DFT results

We ran rev-vdW-DF2//r2SCAN+rVV10 on the etch step (*O)3Si(OH) + HF(g) → (*O)3SiF + H2O(g) (HF replacing OH) on amorphous SiO2 with 4.1 OH per nm² (at a site where one Si atom starts bonded to O at 1.59, O at 1.61, O at 1.64, O at 1.65 Å, 1.45 nm² cell) (remark: not checked against measurements; one patch of a glass that a learned potential made; one site of one small amorphous model; the surface is metastable, as it has a lower form) and found that its adsorption energy before reaction (negative if bound) is -0.70 eV, its reaction energy (from the separated reactants to the separated products) is -0.09 eV, its reaction energy (from the separated reactants to the separated products, at the best site found) is -0.25 eV, its reaction energy (from the separated reactants to the adsorbed products, before desorption) is -0.73 eV and its desorption energy of the gaseous product is 0.64 eV.
When the reaction SiH3CH3(g) → SiH2CH3* + H* (dissociative adsorption) at two neighbouring top atoms (bare Si and bare Si) on otherwise H-covered Si(111) (1.15 nm² cell) is calculated with RPBE//r2SCAN+rVV10 (remark: not checked against measurements), the adsorption energy before reaction (negative if bound) is 0.06 eV and the reaction energy (from the separated reactants to the product) is -1.97 eV.